crystal & symmetry & functional & result \\
\hline
YRu₂SiC & Cmcm, No. 63 & r2SCAN & (ρλ)_max (worst transport axis) 23.5 ×10⁻¹⁶ Ω m² \\
VMnGa & P6₃/mmc, No. 194 & r2SCAN & (ρλ)_max (worst transport axis) 16.7 ×10⁻¹⁶ Ω m²; transport spin polarization 21 % \\
V₂Ni₉Zn & P4/mmm, No. 123 & r2SCAN & (ρλ)_max (worst transport axis) 47.1 ×10⁻¹⁶ Ω m² \\
CaGeP & P4/nmm, No. 129 & r2SCAN & (ρλ)_max (worst transport axis) 53.3 ×10⁻¹⁶ Ω m² \\
La₂Ga₃Ge & Pmm2, No. 25 & r2SCAN & (ρλ)_max (worst transport axis) 28.2 ×10⁻¹⁶ Ω m² \\
SrCa₄Au₂ & P2₁/m, No. 11 & r2SCAN & (ρλ)_max (worst transport axis) 27.9 ×10⁻¹⁶ Ω m² \\
ScPt₃Ge₂ & C2/m, No. 12 & r2SCAN & (ρλ)_max (worst transport axis) 54.2 ×10⁻¹⁶ Ω m² \\
Pd₂AuBi₂ & Immm, No. 71 & r2SCAN & (ρλ)_max (worst transport axis) 21.2 ×10⁻¹⁶ Ω m² \\
V₂MnIr₃ & Cmmm, No. 65 & r2SCAN & (ρλ)_max (worst transport axis) 17.1 ×10⁻¹⁶ Ω m²; transport spin polarization -15 % \\
ScFeCoP₂ & I4̄m2, No. 119 & r2SCAN & (ρλ)_max (worst transport axis) 17.5 ×10⁻¹⁶ Ω m² \\
Co₂N & Cmmm, No. 65 & r2SCAN & (ρλ)_max (worst transport axis) 89.8 ×10⁻¹⁶ Ω m² \\
Sr₆PdAg₅ & Cmmm, No. 65 & r2SCAN & (ρλ)_max (worst transport axis) 13.7 ×10⁻¹⁶ Ω m² \\